Simulation summary

mBEEF predicts that TaHf7N4 in P3m1, #156 has a calculated band gap of 0.00 eV.